{"compound": "CoPtNi2Si4", "space_group": "Amm2", "system": "Amm2 order with 60% unlike pairs", "method": "hybrid DFT (HSE06)", "remark": "doubtful: it includes the strain energy of another functional's geometry", "configurational energy relative to the ordered I4mm structure containing 100% unlike pairs [meV per atom]": -0.211}